DFT results

HSE06 gives the Ge–vacancy complex (Ge_Y–V_Y) in cubic yttrium oxide in Ia-3, No. 206 (net charge -1, electron spin 1/2, host Y sites with 6 bonds to O averaging 2.28 Å and 6 averaging 2.28 Å, symmetry close to C1) (remark: this charge is never the stable one) a total net spin on germanium atoms of 0.00 electrons, a total net spin on oxygen atoms of 1.02 electrons and a total net spin on yttrium atoms of -0.02 electrons.

r²SCAN on HSE06 geometries predicts that a Ge-for-La substitution in A-type lanthanum oxide (defect charge -2, electron spin 1/2, point symmetry ~C1) (remark: this charge is never the stable one) has a total net spin on germanium atoms of 0.48 electrons, a total net spin on lanthanum atoms of 0.17 electrons and a total net spin on oxygen atoms of 0.35 electrons.